Computed values

crystal; space group; system; theory; remark; result; measured
LiInS2; -; (11-20) film, about 8 Å thick (on the ordered crystal's own axes), with O for the outermost S; PBEsol; -; "mean distance to the nearest neighbour 2.202 Å; height between the outermost atoms 6.662 Å; distance from a replaced site to the nearest atom of the rest of the film 1.829 Å"; -
orthorhombic LiInSe2 (lithium indium selenide); Pna2_1; (010)-oriented surface, 12.6 Å film; HSE06@PBE; -; calculated smallest direct gap 2.722 eV; bulk LiInSe2 (Pna21): band gap = 2.85 eV
orthorhombic Al3AsPSb; C222_1; -; PET-OMat-S (machine-learned potential); -; "shear modulus (Hill average) 35.72 GPa; Young's modulus (Hill average) 90.40 GPa; highest zone-centre vibration of the computed cell 390.4 cm⁻¹; energy of mixing from Al3As2Sb and Al3P2Sb in the I-4m2 structure -0.021 meV/atom; Poisson's ratio (Hill average) 0.265; Vickers hardness (empirical estimate) 5.394 GPa"; -
TiWGe; P-62m; (10-10) surface, 18.2 Å film; r2SCAN; doubtful: it includes the strain energy of another functional's geometry; surface energy 2.2 J/m²; -
AgAl; P-6m2; (11-20) surface, 6.0 Å film; PBE+D3(BJ); -; work function 4.1 eV; -
Al2PAs; Pmn21; (100) surface, 9.9 Å film; PBEsol; -; surface energy 0.9 J/m²; -
spinel silicon nitride; -; -; MS2; -; "calculated widest gap near the Fermi level 3.747 eV; calculated gap between filled and empty levels 3.747 eV"; band gap = 5.05 eV (γ, spinel, direct)
orthorhombic AlInGaPSb2; C222_1; -; LDA; doubtful: the gap is so narrow that the bands may be inverted; mean electron mass 0.04 electron masses; -
monoclinic W2MoS6; Cm; -; HSE06@PBE; -; calculated smallest direct gap 2.085 eV; -
LuRu2Si2; I4/mmm; (100) surface, 4.2 Å film; r2SCAN; -; work function 4.5 eV; -
Sn3S2Se4; Cm; -; PBEsol; -; calculated smallest direct gap 0.618 eV; -
Ni3Fe; -; (111) slab, about 8 Å thick, with Pt for the outermost Ni; r2SCAN; -; work function 5.3 eV; -